Calculated properties

CuHfPt6 in P4/mmm, #123, neutral interstitial H atom, 32-atom simulation cell, with respect to the elemental phases
functional: PET-OMAD-S (machine-learned potential)
defect formation energy: 0.17 eV

Ag3Te2 (001) in P-421m, #113, 10.2 Å slab
functional: HSE03
DOS within ~0.2 eV of E_F: 0.489 states/eV per atom

Ca5HP3 in P63/mcm, #193, neutral Ca self-interstitial, periodic cell with 36 atoms
functional: BLYP
remark: doubtful
total magnetic moment per cell: 0.000 μB

BiS3Sc in P21/m, #11, Sb on the S site (next to 3 Bi), 1 in every 24 substituted
functional: DD-r2SCANH
calculated largest spacing between adjacent energy levels near the Fermi level: 1.465 eV
calculated occupied-unoccupied gap: 1.465 eV
total magnetic moment per cell: 1 μB
largest local magnetic moment (spin contribution): 0.496 μB

Al5AsPSb3 in R3m, #160, Zn on the Al site (next to 3 P and 1 Sb), 1 in every 20 substituted
functional: r2SCAN
unit-cell edge length a: 4.177 angstrom
lattice parameter c: 51.87 angstrom
mean dopant-site bond length (CN = 4): 2.543 angstrom
relative variation of the volume per atom: -0.381 %

thallium hexafluoroantimonate (TlSbF6) in C2/m, #12, (100) slab, 11.4 Å slab
functional: HSE06
ionization potential: 9.03 eV

platinum(II,IV) oxide (Pt3O4) in Pm-3n, #223, (111) slab, 6.4 Å slab
functional: SOGGA
DOS within ~0.2 eV of E_F: 0.845 states/eV per atom

cristobalite silica in P41212, #92, Fe on the Si site, x_Fe = 25%
functional: WC
total magnetic moment per cell: 4 μB
largest local magnetic moment (spin contribution): 2.783 μB

copper aluminum ditelluride (CuAlTe2) in Pm, #6, two-dimensional structure, thickness of 3 layers
functional: r2SCAN+D3(BJ)
cleaving energy: 0.35 J m⁻²

O4VZn2 in Imma, #74
functional: PBEsol+DMFT
max. long-lived d moment (PM state): 0.993 μB
max. instantaneous d moment: 1.542 μB

Cs2Lu2Bi2S in I4/mmm, neutral Cs vacancy, 35-atom cell
functional: HSE06
DOS within ~0.4 eV of E_F: 0.264 states/eV per atom

RuCuO4 in Pnc2, Fe substituting for Ru, 1 in 4
functional: HISS
remark: doubtful: the cells may be in different spin or electronic states, so their differences needn't come from the stated change
total magnetic moment per cell: 2 μB